Calculated properties

DFT (r2SCAN) predicts that Be2AlB2 (P6_3/mmc, no. 194) has a bulk modulus of 155 GPa.

hybrid DFT (HSE06) gives Na2BeF4 (P-3m1, no. 164) a calculated band gap of 8.79 eV.

hybrid DFT (HSE06) predicts that Al3O4Cl (R-3) has a calculated least direct gap of 5.64 eV.

DFT (r2SCAN) gives NaY(CO3)2 (R-3, no. 148) a shear modulus of 27 GPa and a Young's modulus of 70 GPa.

DFT (r2SCAN) predicts that CsCr2F6 (C2, no. 5) has a net moment of 0.00 μB per atom.

hybrid DFT (HSE06) predicts that KNaBiAs (P21/c) has a calculated least direct gap of 0.16 eV.

DFT (r2SCAN) predicts that Li2SiSe3 (Cmc2_1, no. 36) has a density of 3.35 g/cm³, an energy above competing phases of 9 meV/atom and a cohesive energy of 3.57 eV/atom.

DFT-PBE gives IrSn (P6/mmm) a net moment of 0.00 μB per atom.

r²SCAN+U gives huntite-type YFe3(BO3)4 (R32) a density of 4.09 g/cm³ and an energy above competing phases of 17 meV/atom.

DFT-PBE predicts that Cs2CrSnCl6 (Fm-3m, no. 225) has a calculated band gap of 0.00 eV.

DFT (r2SCAN) gives ScBe2Si2 (I4/mmm, no. 139) a net moment of 0.00 μB per atom.

DFT-PBE gives TaReB (Cmcm, no. 63) a net moment of 0.00 μB per atom.

DFT (r2SCAN) gives EuPd2Sn2 (P4/nmm, no. 129) a density of 8.82 g/cm³, an energy above competing phases of -46 meV/atom, a cohesive energy of 4.14 eV/atom and a states at Fermi level of 0.63 per eV per atom.

DFT-PBE gives Sm3Pd2Sn3 (Cmcm) a volume of 24.8 Å³ per atom.

hybrid DFT (HSE06) gives GdVO4 (P3_121, no. 152) a calculated least direct gap of 4.93 eV.

r²SCAN+rVV10 gives ZnMoTeO6 (P21212) a bulk modulus of 71 GPa.